A Zr atom (in C9H17N2Zr; bonded to 2 N and 5 C, and to 3 Ir of the surface) of reacted ZrCp(NMe2)3 (split into C9H17N2Zr (on Ir) and C2H6N (on Ir)) on clean Ir(111) surface (surface concentration Γ = 0.98 nm⁻²) was studied in r²SCAN+rVV10 (remark: other products may be lower), where its height above the adsorbate-free surface's top heavy atom equals 2.4 Å. Within rev-vdW-DF2, solid Ru(cod)(C7H5F3) (C7H5F3 has SMILES FC(F)(F)c1ccccc1) (molecular crystal structure, sp. gr. P212121, primitive cell containing 4 f.u.) is found to have a mean Ru-C bond length of 2.211 Å, a shortest intermolecular C-H contact of 2.50 Å, a shortest intermolecular H-H contact of 2.13 Å, a shortest intermolecular F-H contact of 2.57 Å and a shortest intermolecular Ru-C contact of 4.27 Å. H segregated at the fcc Cu Σ5 (210)[001] symmetric tilt GB (interstitial solute, areal density 7.0 nm⁻²) was studied in PBEsol + Landauer transport (remark: the same calculation in r2SCAN missed its lab check on pure metals' clean boundaries), where its specific resistance added to the clean boundary's equals 0.135 fΩ m², its specific resistance equals 0.275 fΩ m², its mean electron reflection probability equals 24.2 % and its Landauer conductance per area equals 0.8795 ×10¹⁵ S/m². t-phase HfO2 (space group P42/nmc) (lattice-matched to the polar phase's (111) plane under -3% biaxial strain, in its own preferred orientation by energy) was studied in DFT (LDA) (remark: not checked against measurements; the tetragonal cell is distorted, and is tetragonal only on average), where its shortest edge of the pseudocubic cell equals 5.065 Å, its middle edge of the pseudocubic cell equals 5.087 Å and its longest edge of the pseudocubic cell equals 5.296 Å.